Computed values

strontium lanthanum molybdenum oxide SrLaMo2O8 [I-4], at 600 K
functional: r²SCAN+U
median phonon MFP for thermal transport: 10 nm
median phonon group velocity (heat-carrying modes): 2.6 km s⁻¹
median relaxation time τ of the heat carriers: 3.0 ps

ordered Sr0.5Ca0.5S [P4/nmm], at 600 K
functional: r²SCAN+rVV10
median phonon MFP for thermal transport: 18 nm
median phonon group velocity (heat-carrying modes): 2.9 km s⁻¹
median relaxation time τ of the heat carriers: 6.2 ps

Cr2MnO8Te [Cmmm], at 600 K
functional: r²SCAN+U
median phonon MFP for thermal transport: 34 nm
median phonon group velocity (heat-carrying modes): 4.2 km s⁻¹
median relaxation time τ of the heat carriers: 7.6 ps

popovite (As2Cu5O10), at 300 K
functional: r2SCAN
median phonon MFP for thermal transport: 15 nm
median phonon group velocity (heat-carrying modes): 2.5 km s⁻¹
median relaxation time τ of the heat carriers: 4.2 ps

BaIn2O4 [P21/m], at 600 K
functional: r2SCAN
median phonon MFP for thermal transport: 14 nm
median phonon group velocity (heat-carrying modes): 2.4 km s⁻¹
median relaxation time τ of the heat carriers: 5.2 ps

thallium neodymium sulfide TlNdS2 [R-3m], at 300 K
functional: r²SCAN+rVV10
median phonon MFP for thermal transport: 10 nm
median phonon group velocity (heat-carrying modes): 2.0 km s⁻¹
median relaxation time τ of the heat carriers: 5.2 ps

CsAc3F10 [Fm-3m], at 300 K
functional: r2SCAN
median phonon MFP for thermal transport: 32 nm
median phonon group velocity (heat-carrying modes): 1.8 km s⁻¹
median relaxation time τ of the heat carriers: 9.9 ps

chromium zirconium sulfide Cr2ZrS4 [C2/m], at 300 K
functional: r2SCAN
median phonon MFP for thermal transport: 31 nm
median phonon group velocity (heat-carrying modes): 3.2 km s⁻¹
median relaxation time τ of the heat carriers: 8.6 ps